scalar-relativistic r2SCAN run on single gas-phase pair of neutral Br and Y atoms, lowest-energy electronic state found finished: highest occupied orbital energy (0.7 Å apart) = -3.84 eV, highest occupied orbital energy (0.8 Å apart) = -3.24 eV, highest occupied orbital energy (0.9 Å apart) = -2.66 eV, highest occupied orbital energy (1 Å apart) = -3.20 eV, highest occupied orbital energy (1.1 Å apart) = -2.65 eV, highest occupied orbital energy (1.2 Å apart) = -2.71 eV
detailed balance with unit sticking on r2SCAN+rVV10//rev-vdW-DF2 run on SiCl4 adsorbed on Si-terminated C49-TiSi2(021) (axes a < c < b) (remark: the same calculation in rev-vdW-DF2 missed its lab check on binding energies) finished: log10 of the desorption rate constant in s⁻¹ (200 °C) = 12.5, log10 of the desorption rate constant in s⁻¹ (300 °C) = 12.9, log10 of the desorption rate constant in s⁻¹ (400 °C) = 13.2
r2SCAN+rVV10 run on originally adsorbate-free amorphous InGaZnO4 following an uptake of 1.7 HCl per nm², reaction HCl(g) → HCl(surface, split or whole), surface unit cell of 1.16 nm² (remark: not checked against measurements; a rebuilt layer, which a real surface needn't reach; one patch of a glass that a learned potential made) finished: mean reaction energy (from zero up to this coverage) = -2.41 eV, mean reaction energy (from 0.9 per nm² up to this coverage) = -2.19 eV
ωB97M-V/C-PCM//B3LYP-D4 run on aqueous cleavage of the Ge-Ge bond of Ge(GeH3)(OH)2-GeH3 (a cluster model of germanium) by HF with HCl, associative mechanism, 3 additional explicit waters, preformed etchant complex at 1 mol/L (remark: this method missed its lab check; the change with temperature is unreliable; ωB97M-V's barriers for Ge and SiGe are far above those from measured etch rates) finished: log10 of the Eyring rate per bond in s⁻¹ (80 °C, 1 mol/L of preassociated etchant) = -10.5
r2SCAN-D4//ωB97X-D3(BJ) run on dissociative attachment of a free electron to RuO3F2 (gas phase, products RuO3F⁻ and F) (remark: not checked against measurements) finished: thermochemical threshold energy at 0 K = -0.99 eV
HSE run on near-interfacial (V_O + NH) defect in a-SiO2/a-InGaZnO4 heterostructure model 2, in the amorphous InGaZnO4, 0.5 Å away from interface 2 (remark: one site in one model; shallow levels aren't counted; the passivant doesn't stay bonded at the defect) finished: stable charge with the Fermi level at the VBM of amorphous InGaZnO4 = 2 e, stable charge with the Fermi level at the CBM of amorphous InGaZnO4 = 0.00 e
r2SCAN+rVV10 run on amorphous organosilicate dielectric (SiCOH) averaging 0.67 methyl groups per silicon atom (simulated as Si27C18O45H54), reaction Si-O + HCl → Si-Cl + H-O of one molecule with one Si-O bond, scission of a representative 1.62 Å bond, with 3 O and 1 C around the attacked silicon and 2 Si subtending 150° at the leaving oxygen (remark: this method missed its lab check on reaction energies; the glass is a bond-switching model) finished: free energy of reaction (each gas at 1 bar, 25 °C) = 1.05 eV, free energy of reaction (each gas at 1 bar, 400 °C) = 1.61 eV, free energy of reaction (each gas at 1 bar, 900 °C) = 2.32 eV
LAK ΔSCF on r2SCAN geometries run on amorphous In-Ga oxide (In:Ga = 1:1), O atom (of a hydroxyl; neighbours Ga at 1.92 Å (which has 5 O), In at 2.21 Å (4 O), In at 2.65 Å (7 O); H at 1.013 Å; 1.01 Å from the defect) at interstitial H (charge -1; as a hydroxyl; nearest metals Ga at 2.3 Å, In at 2.5 Å, In at 2.7 Å, In at 2.7 Å and In at 2.9 Å) (remark: a learned potential made the glass; metals trap two of the electrons, and in HSE06 such forms are almost never as stable as charge +1; without the cell's charged background, about 0.2 eV higher per unit of positive charge) finished: core-level O 1s binding-energy shift (relative to its element's mean in the defect-free film) = 0.37 eV
TASK run on CaCu5-type YCu5 in P6/mmm (remark: not checked against measurements) finished: product ρλ of resistivity and mean free path (constant mean free path, along a) = 13.7 ×10⁻¹⁶ Ω m², product ρλ of resistivity and mean free path (constant mean free path, along c) = 6.11 ×10⁻¹⁶ Ω m², product ρλ of resistivity and mean free path (constant mean free path, averaged over directions) = 9.68 ×10⁻¹⁶ Ω m²
transition-state theory on optB88-vdW//r2SCAN+rVV10 run on non-crystalline HfO2 with 6.7 surface OH groups per square nanometer, AsH3 adsorbed, 1.19 nm² surface unit cell (remark: not checked against measurements; one patch of a glass that a learned potential made) finished: Arrhenius activation energy of molecular desorption (250 °C) = 0.42 eV, log10 of the rate constant of molecular desorption in s⁻¹ (150 °C) = 9.7, log10 of the rate constant of molecular desorption in s⁻¹ (250 °C) = 10.6, log10 of the rate constant of molecular desorption in s⁻¹ (350 °C) = 11.3, log10 of the rate constant of molecular desorption in s⁻¹ (450 °C) = 11.7
r²SCAN run on MgO in Fm-3m, Cd on Mg's site, neutral finished: on-site force constant of Cd (in any direction) = 16.3 eV/Å²
r2SCAN+rVV10 run on wurtzite GaN co-doped with Mg (8.33% of cation sites) and Si (8.33% of cation sites), 0 GPa, Ga40Mg4Si4N48 quasirandom supercell, single configuration finished: effective coordination number of Ga = 3.9, mean bond length of Ga = 1.940 Å, effective coordination number of Mg = 4.0, mean bond length of Mg = 2.028 Å, effective coordination number of Si = 3.9, mean bond length of Si = 1.784 Å
GGA-PBEsol run on 4H-SiC in P63mc, Ge migration by the vacancy mechanism, path: the lowest for long-range travel, on Si's site, paired with a vacancy of Si, charge 0 (remark: a rival form or path lies close; the pair may not be bound; the supercell may bias an open shell's anisotropy; not checked against measurements) finished: slope of the migration barrier with tensile biaxial strain in the (001) plane = -211 meV/%, slope of the migration barrier with tensile strain under uniaxial stress along [100] (minimum over orientations) = -136 meV/%, slope of the migration barrier with tensile strain under uniaxial stress along [100] (maximum over orientations) = 4 meV/%
RPBE ΔSCF on r2SCAN+rVV10 geometries run on bare Mo(110) slab, N atom (bonded to 2 C, and to Mo of the surface) of intact adsorbed pyridine, adsorbate coverage of 0.89 per nm² (remark: not checked against measurements) finished: core-level N 1s binding-energy shift (relative to N bonded to 2 C in gaseous pyridine, after adding the adsorbate-free surface's work function) = -2.00 eV
transition-state theory on HSE06-D3(BJ)//r2SCAN+rVV10 run on amorphous Si3N4 with 4.3 NH2 and 4.3 NH per 100 Å² of surface, reaction [C2H3O2]* + Hf(NEtMe)4 → NEtMe* + [C2H3O2]Hf(NEtMe)3 (Hf(NEtMe)4 = tetrakis(ethylmethylamido)hafnium) at a full inhibitor layer of acetic acid (bound by AcOH + NH2* → C2H3O2* + NH3; 4.3 per nm²), less one molecule per cell,, 10 Pa gas pressure, 1.16 nm² cell (remark: not checked against measurements; crowded by its periodic images; from a constrained structure, not a true saddle; its edge-sharing tetrahedra may be unusually reactive; one patch of a glass that a learned potential made; the slab has a lower form; with estimated vibrations) finished: log10 of the net rate per site in s⁻¹, ignoring competing reactions (150 °C) = -19.3, log10 of the net rate per site in s⁻¹, ignoring competing reactions (250 °C) = -16.7, log10 of the net rate per site in s⁻¹, ignoring competing reactions (350 °C) = -14.8
CCSD(T)//ωB97X-D3(BJ) run on abstraction reaction Ti(CH3)Cl3 + H → Ti(CH3)Cl2 + HCl in the gas phase (remark: the same calculation in ωB97M-V missed its lab check on activation energies; a far lower saddle may exist; its basis overbinds saddles with such heavy atoms, so the barrier is probably too low) finished: activation enthalpy at 298 K (from separated reactants, doublet path) = 8.6 kJ/mol